Computed values

formula & space group & case & functional & remark & result \\
\hline
HfSiO4 & I41/amd & Sb on Hf's site, charge +1 & DFT (r2SCAN) & such values missed their lab check, which had only other elements; the frozen core may make Hf's shifts 10 to 20% too large & initial-state chemical shift of the hafnium 4f binding energy for one atom 3.6 Å from the centre of the defect, referenced to the perfect lattice 0.28 eV \\
monoclinic HfO2 & P21/c & C on O's site next to a vacancy of O, charge -2, on the O site with 4 Hf at 2.14 to 2.25 Å & DFT (r2SCAN) & such values missed their lab check, which had only other elements; the frozen core may make Hf's shifts 10 to 20% too large & initial-state chemical shift of the hafnium 4f binding energy for one atom 1.7 Å from the centre of the defect, referenced to the perfect lattice -1.31 eV; initial-state chemical shift of the hafnium 4f binding energy for one atom 1.8 Å from the centre of the defect, referenced to the perfect lattice -1.50 eV; initial-state chemical shift of the hafnium 4f binding energy for one atom 2.8 Å from the centre of the defect, referenced to the perfect lattice -0.69 eV; initial-state chemical shift of the hafnium 4f binding energy for one atom 2.9 Å from the centre of the defect, referenced to the perfect lattice -1.06 eV; initial-state Hf 4f BE shift vs. pristine bulk (one atom at 3.2 Å from the defect center, lower-valued of 2 distinct environments there) -0.92 eV; Hf 4f BE(defective) − BE(pristine), initial state only, single atom, higher-valued of 2 kinds of site at 3.2 Å from the defect centre -0.48 eV \\